First-principles data

## a Si dangling bond (backed by one Ge, one O and one Si) near the interface of HfO2/SiO2 on Si0.75Ge0.25(001) strained to Si, 0.6 Å into the Si0.75Ge0.25 from interface 1, the upper (001) face of Si0.75Ge0.25 against SiO2, total charge +1, reaction: Si-H + H in a bond of the channel → bare Si + H2
HSE06 + transition-state theory with a kT/h prefactor results
remark: one path at one site in one model; this method missed its lab check
base-10 logarithm of the zero-point-corrected forward rate in s⁻¹ at 125 °C: 3.5
base-10 logarithm of the zero-point-corrected forward rate in s⁻¹ at 400 °C: 7.5
log10 of the reverse-reaction rate per second with zero-point vibrational energy correction, 125 °C: 3.4
log10 of the reverse-reaction rate per second with zero-point vibrational energy correction, 400 °C: 7.5

## SnO₂ (space group P42/mnm) with 2.08% of the Sn atoms replaced by Ti (5.7×10²⁰ cm⁻³), periodic array of neutral dopants, at the undoped r2SCAN lattice, no spin-orbit coupling
TASK on r2SCAN geometries results
remark: not checked against measurements
folding-corrected conduction band slope dE/dk relative to the undoped band's, at the energy one electron per dopant would fill up to: 0.93
unfolded conduction-band spectral weight at the Fermi level expected for one electron per dopant: 78 %
site-projected CB weight on Ti (at the filling level for 1 electron/dopant): 10 %
percentage contribution of the replaced atom to the undoped conduction band, at the level it would fill to if each dopant gave one electron: 1.2 %

## an intermediate of the gas-phase ligand exchange Ta(CH3O)5 + AlH3 → TaH(CH3O)4 + AlH2(CH3O), singlet, with both the old and the new bonds
PBE0-D3(BJ)//ωB97X-D3(BJ) results
remark: not checked against measurements
enthalpy change from the free reactants at 298 K: -169.5 kJ/mol

## Ti-site co-substituted SrTiO₃ perovskite (1 In + 1 Ta, 4-f.u. cell), lowest arrangement found, stress-free, space group P1, pseudocubic axes a ≤ b ≤ c
r2SCAN+rVV10 results
remark: not checked against measurements; the cell is polar, so this may be a frozen ferroelectric's response; omits the quantum motion that keeps real SrTiO3 non-polar; includes local shifts around the defects
ionic dipole moment per unit volume from formal charges: 10.1 μC/cm²

## Mg1 Pd1 Y1 [P6̄2m], r2SCAN structure
LAK results
a-axis ρ₀λ figure of merit in the constant-mean-free-path approximation: 25.7 ×10⁻¹⁶ Ω m²
resistivity–mean free path product for transport along c, constant-λ approximation: 10.1 ×10⁻¹⁶ Ω m²
resistivity-mean free path product ρλ in the constant-λ approximation (from the orientationally averaged conductivity): 17.0 ×10⁻¹⁶ Ω m²

## SiMe3(NEt2) adsorbed on α-cristobalite SiO2(101) with 4.9 single silanols per nm², coverage 0.61 per nm², intact
rev-vdW-DF2//r2SCAN+rVV10 results
remark: the same calculation in r2SCAN+rVV10 missed its lab check
adsorption energy (negative if bound): -0.93 eV

## scandium trialuminide (Al₃Sc) [Pm3̄m], freestanding 0.61 nm thick membrane with (100) surface orientation, made, 3 atomic layers, both faces Al-terminated, with 6 Cl atoms/nm² adsorbed in an ordered layer on the top face
DFT-r2SCAN results
optimized spacing between layers 1 and 2, counted from the top surface: 1.971 angstrom
optimized spacing between layers 2 and 3, counted from the top surface: 2.049 angstrom

## Pb on Mo(100) in pseudomorphic registry, 2 monolayers
r2SCAN+rVV10 results
remark: the slab's magnetism may be an artefact
E_vac − EF: 3.74 eV
shortest interfacial bond length to substrate Mo: 3.00 angstrom
Bader partial charge per atom in the first layer: -0.16 e
magnitude of the Hirshfeld spin moment per top-layer atom: 0.00 Bohr magnetons

## rutile TiO₂ with 2 Ti replaced by Zn and 4 by Ta in a supercell of 12 formula units, lowest arrangement found, stress-free, space group Cmm2, the ideal rutile cell's axes a ≤ b
DFT-PBEsol results
remark: the same calculation in r2SCAN+rVV10 missed its lab check; undoped rutile TiO2 comes out much too soft
frequency of the a-polarised soft phonon: 148 cm^-1
b-axis soft-mode frequency: 148 cm^-1
c-axis soft-mode frequency: 122 cm^-1
soft-mode fraction of the ionic dielectric constant along a: 0.54
soft-mode fraction of the ionic dielectric constant along b: 0.54
ratio of the soft-mode dielectric strength to the ionic permittivity along c: 0.17

## a 6-atom W cluster on monolayer WS2, lowest form found, unreacted with the surface
r2SCAN+rVV10 results
remark: this method missed its lab check
average adatom–adatom binding energy per atom of the cluster, isolated-adatom reference (positive = attractive): 3.56 eV
formation energy per metal atom (reference: bulk metal): 3.37 eV
Eb = (E_slab + n E_atom − E_cluster/slab)/n: 4.98 eV

## magnesia (MgO) [Fm3̄m], (Va_Mg–Va_O) defect complex, charge -2, atom: O with 5 Mg at 1.98 to 2.05 Å, 2.2 Å from the defect
PBEsol ΔSCF on r2SCAN geometries results
remark: such values missed their lab check
O 1s BE shift vs. pristine crystal: -1.40 eV

## H interstitial in an o-phase Hf₀.₅Zr₀.₅O₂ MIM capacitor (W(001) electrodes), 1.5 Å from the electrode's outer plane at interface 2, 7.5×10¹³ per cm²
LAK results
remark: one site in one model; only its sign was checked against measurements
electron barrier shift (positive for an increase in effective work function): -0.04 eV